{"formula": "YWN3", "sg": "Ama2", "xc": "r²SCAN", "remark": "signs depend on the cell's orientation", "second-harmonic coefficient (d32) [pm/V]": 14.8, "second-harmonic coefficient (d31) [pm/V]": 7.48, "second-harmonic coefficient (d33) [pm/V]": 0.05}
{"formula": "NaYMgWO6", "sg": "P21", "xc": "r²SCAN", "remark": "signs depend on the cell's orientation", "second-harmonic coefficient (d22) [pm/V]": 1.48, "second-harmonic coefficient (d16) [pm/V]": -0.82, "second-harmonic coefficient (d14) [pm/V]": 0.38, "second-harmonic coefficient (d23) [pm/V]": 0.05}
{"formula": "Sr2Ag2SeSF2", "sg": "P4mm", "xc": "r²SCAN", "remark": "signs depend on the cell's orientation", "second-harmonic coefficient (d31) [pm/V]": 1.32, "second-harmonic coefficient (d33) [pm/V]": 0.65}
{"formula": "CuAu-ordered Ga2AsP", "sg": "P-4m2", "xc": "r²SCAN", "remark": "signs depend on the cell's orientation", "second-harmonic coefficient (d31) [pm/V]": 64.7}
{"formula": "MgZn4O5", "sg": "P3m1", "xc": "r²SCAN", "remark": "signs depend on the cell's orientation", "second-harmonic coefficient (d33) [pm/V]": 13.0, "second-harmonic coefficient (d31) [pm/V]": -4.87, "second-harmonic coefficient (d22) [pm/V]": 0.74}
{"formula": "K2NdP5O15", "sg": "Cc", "xc": "r²SCAN", "remark": "signs depend on the cell's orientation", "second-harmonic coefficient (d31) [pm/V]": 0.15, "second-harmonic coefficient (d12) [pm/V]": 0.07, "second-harmonic coefficient (d11) [pm/V]": 0.07, "second-harmonic coefficient (d13) [pm/V]": -0.03, "second-harmonic coefficient (d33) [pm/V]": -0.02, "second-harmonic coefficient (d32) [pm/V]": -0.02}
{"formula": "Zn3Al2Te6", "sg": "R3", "xc": "r²SCAN", "remark": "signs depend on the cell's orientation", "second-harmonic coefficient (d33) [pm/V]": 49.4, "second-harmonic coefficient (d31) [pm/V]": -16.8, "second-harmonic coefficient (d11) [pm/V]": -4.02, "second-harmonic coefficient (d22) [pm/V]": -0.19}
{"formula": "BaAlSi5O2N7", "sg": "P1", "xc": "r²SCAN", "remark": "signs depend on the cell's orientation", "second-harmonic coefficient (d32) [pm/V]": -0.82, "second-harmonic coefficient (d12) [pm/V]": -0.73, "second-harmonic coefficient (d13) [pm/V]": -0.69, "second-harmonic coefficient (d14) [pm/V]": -0.05}
{"formula": "hilgardite-1A (Ca2B5O9Cl·H2O)", "xc": "r²SCAN", "remark": "signs depend on the cell's orientation", "second-harmonic coefficient (d32) [pm/V]": 0.32, "second-harmonic coefficient (d12) [pm/V]": -0.29, "second-harmonic coefficient (d14) [pm/V]": -0.12, "second-harmonic coefficient (d23) [pm/V]": 0.00}
{"formula": "La2MoO6", "sg": "I-42m", "xc": "r²SCAN", "remark": "signs depend on the cell's orientation", "second-harmonic coefficient (d14) [pm/V]": -0.61}
{"formula": "Nb2P4O15", "sg": "P21", "xc": "r²SCAN", "remark": "signs depend on the cell's orientation", "second-harmonic coefficient (d22) [pm/V]": -0.54, "second-harmonic coefficient (d23) [pm/V]": -0.47, "second-harmonic coefficient (d16) [pm/V]": -0.22, "second-harmonic coefficient (d14) [pm/V]": 0.05}
{"formula": "La2MgO2Se2", "sg": "P-4m2", "xc": "r²SCAN", "remark": "signs depend on the cell's orientation", "second-harmonic coefficient (d31) [pm/V]": 1.60}